Computed values

Mo2Si4O7(PO4)4 in P-1 | r²SCAN+U shifted to the HSE06 gap | refractive index n for 589 nm light polarised at 13° to the c axis 1.63 | refractive index at 589 nm for light polarized at 11° to a 1.67 | principal refractive index at 589 nm (33° from b) 1.78
MoLiF4 in P2_1/c, no. 14 | r²SCAN+U shifted to the HSE06 gap | refractive index n for 589 nm light polarised at 27° to the c axis 1.60 | index of refraction for b-polarized light (589 nm) 1.61 | refractive index at 589 nm for light polarized at 50° to a 1.64
brackebuschite (Pb2MnV2O9H) | r²SCAN+U shifted to the HSE06 gap | index of refraction for b-polarized light (589 nm) 2.19 | refractive index n at 589 nm for polarisation normal to (100) 2.22 | refractive index nc at 589 nm 2.34
PuBa2O3N in Immm, no. 71 | r²SCAN shifted to the HSE06 gap | refractive index for 589 nm light polarised parallel to the a-axis 2.61 | index of refraction for b-polarized light (589 nm) 2.10 | refractive index nc at 589 nm 2.15
PHSF2 in P21/c | r²SCAN+rVV10 shifted to the HSE06 gap | refractive index n for 589 nm light polarised at 41° to the c axis 1.63 | index of refraction for b-polarized light (589 nm) 1.73 | refractive index at 589 nm for light polarized at 32° to a 1.86
PtTi3S8 in R-3m | r²SCAN+rVV10 shifted to the HSE06 gap | refractive index at 589 nm (E ⊥ c) 2.60 | refractive index nc at 589 nm 2.99
LaCaON in P4/mmm, no. 123 | r²SCAN shifted to the HSE06 gap | refractive index at 589 nm (E ⊥ c) 2.57 | refractive index nc at 589 nm 2.24
UMgTlCl6 in P-31c, no. 163 | r²SCAN+U shifted to the HSE06 gap | refractive index at 589 nm (E ⊥ c) 1.82 | refractive index nc at 589 nm 1.80